At the r2SCAN level, Ti6Mn4FeRu [No. 139] (remark: doubtful) shows an energy relative to the composition-weighted average of Ti3Mn2Fe and Ti3Mn2Ru in their P4/mmm forms of 4.491 meV/atom, a Voigt-Reuss-Hill Poisson ratio ν_VRH of 0.160, a longitudinal wave speed c_L in a polycrystal of 5.467 km s⁻¹, an isotropic aggregate V_S of 3.479 km s⁻¹ and a Debye temperature (elastic) of 475.3 K.